Crystal, Symmetry, Case, Method, Result
trigonal Mn1 Ni1 Te2, "P-3m1, No. 164", -, PBEsol, volume per atom 19.1 Å3/atom
monoclinic Al1 N6 Sc2 Y3, "Cm, No. 8", "biaxial ε∥ = +1.6%, (100) plane", r2SCAN, longest Sc–X distance (X = first-shell neighbor) 2.374 Å; strain along the (100) plane normal -1.288 %